Computed values

At the DFT-HSE06 level, C on Ga's site next to O on N's site in wurtzite GaN [P63mc] (remark: shallow levels aren't counted) shows a highest stable charge of 2 e and a lowest stable charge of 1 e.
According to DFT-HSE06, the fluorine–boron complex (F_i–B_Si) in zinc blende Si0.5Ge0.5 [#216] (long-range-ordered alloy) (remark: B_Si–F_i(0) can rearrange into a lower defect; B_Si–F_i can rearrange into a lower defect; shallow levels aren't counted) has a highest stable charge of 0 e.
At the DFT-HSE06 level, the oxygen–oxygen complex (O_i–O_i) in 4H-SiC (remark: O_i–O_i(+2) can rearrange into a lower defect; shallow levels aren't counted) shows a highest stable charge of 2 e.
At the DFT-HSE06 level, the oxygen–hafnium complex (O_i–Hf_Y) in cubic Y2O3 [#206] (remark: shallow levels aren't counted) shows a highest stable charge of 2 e and a lowest stable charge of -2 e.
At the DFT-HSE06 level, F on O's site next to a vacancy of O in β-Ga2O3 [C2/m] (remark: shallow levels aren't counted) shows a highest stable charge of 3 e and a lowest stable charge of 1 e.
According to DFT-HSE06, the nitrogen–chlorine complex (NO–ClO) in Cu2O [#224] (remark: Cl_O–N_O can rearrange into a lower defect; shallow levels aren't counted) has a highest stable charge of 1 e.
At the DFT-HSE06 level, the oxygen–nitrogen complex (O_i–N_i) in diamond cubic Si [#227] (remark: shallow levels aren't counted) shows a highest stable charge of 1 e and a lowest stable charge of -1 e.
According to DFT-HSE06, the nitrogen–barium complex (NO–BaHf) in monoclinic HfO2 (remark: Ba_Hf–N_O(+4) may not be converged; the host may rearrange around Ba_Hf–N_O(+4); shallow levels aren't counted) has a highest stable charge of 4 e.